Computed values

According to HSE06 hybrid DFT, monoclinic francium copper silver phosphide (Fr3CuAg2P2) (No. 12) has a mean distance from the P site to its 3 nearest neighbours of 2.383 Å. At the r2SCAN meta-GGA level, monoclinic BiBaPS4 (No. 12) shows a mean distance from the P site to its 3 nearest neighbours of 2.014 Å.